At the r2SCAN level, Au at the Σ13 (320)[001] symmetric tilt grain boundary in fcc Cu (solute coverage of one atom per 0.69 nm²) (remark: only its sign was checked against measurements) shows a Rice-Wang change in cleavage work per impurity atom (negative when embrittling), impurity at its minimum-energy site on either cleaved surface of -0.04 eV and a work of separation with solute minus that without, per area (solute at the most stable site of either fracture surface) of -0.01 J m⁻².

At the r2SCAN level, Ar at the [-111] Σ13 (431) symmetric tilt grain boundary in bcc Mo (solute coverage of one atom per 1.01 nm²) (remark: only its sign was checked against measurements) shows a Rice-Wang change in work of separation per solute atom, solute left in its as-cleaved position (negative if embrittling) of -5.27 eV and a work of separation with solute minus that without, per area (solute not moved to another surface site after cleavage) of -0.83 J m⁻².